formula, symmetry, system, method, remark, E_surf [J m-2]
Ti4GaC2S, "P-6m2, #187", "(11-20) slab, 4.7 Å thick film", PET-OMAD-S (machine-learned potential), -, 2.50
CaLaRh4In2, P-6m2, "(11-20) surface, 4.5 Å film", PET-OMAD-S (machine-learned potential), -, 1.08
MgSc2N, "P63/mmc, #194", "(11-20) slab, 4.8 Å thick film", PET-OMat-S (machine-learned potential), -, 1.21
ReCr2O6, "P42/mnm, #136", "(100) slab, 9.0 Å thick film", r2SCAN+rVV10, doubtful: it includes the strain energy of another functional's geometry, 1.95